Simulation summary

Task: estimate the r²SCAN result for BeAlB2 in R3m, no. 160.
Answer: E_f 0.1 eV atom⁻¹

Task: estimate the r²SCAN result for NaSrAs in P63/mmc, no. 194.
Answer: E_f -1.0 eV atom⁻¹

Task: estimate the GGA-PBE result for Mn3Si (trimanganese silicide) in Pm-3n, no. 223.
Answer: E_f -0.2 eV atom⁻¹
Measurements on Mn3Si (Fm-3m) find a formation enthalpy of -25.6 kcal/mol (298 K).

Task: estimate the GGA-PBEsol result for Dy2Ga7Ge5 in P1, no. 1.
Answer: E_f -0.2 eV atom⁻¹

Task: estimate the r²SCAN result for cubic BaYFe4O7.
Answer: E_f -2.1 eV atom⁻¹

Task: estimate the r²SCAN+rVV10 result for PdCl2 in P-3.
Answer: E_f -0.6 eV atom⁻¹
In the lab, PdCl2 (orthorhombic, Pnnm) shows a formation enthalpy of -41.39 kcal/mol, or -0.5983 eV/atom (298 K).

Task: estimate the HSE result for Li2GeF6 (lithium hexafluorogermanate) in P42/mnm, no. 136.
Answer: E_f -2.9 eV atom⁻¹

Task: estimate the r²SCAN+rVV10 result for Au2ReCl6 in P2/c.
Answer: E_f -0.6 eV atom⁻¹

Task: estimate the r²SCAN+D4 result for Sb2Te3 (antimony telluride) in Pnma, no. 62.
Answer: E_f 0.0 eV atom⁻¹
Experiment gives Sb2Te3 (rhombohedral, R-3m) a formation enthalpy of -56.5 kJ/mol (298 K).

Task: estimate the r²SCAN+rVV10 result for ordered K0.5Na0.5VN2 in I-4, no. 82.
Answer: E_f -0.9 eV atom⁻¹

Task: estimate the r²SCAN+U result for Rb2CoF5 in P4/mmm.
Answer: E_f -2.7 eV atom⁻¹

Q: What does r²SCAN+U give for Li2MnSiO4 (lithium manganese silicate) in I-42m, no. 121?
A: The E_f is -2.6 eV atom⁻¹.